Computed values

crystal, functional, remark, thermochemical threshold energy at 0 K [eV]
gas-phase DEA reaction HfFCl3 + e⁻ → HfCl3⁻ + F, r2SCAN-D4//ωB97X-D3(BJ), not checked against measurements, 5.76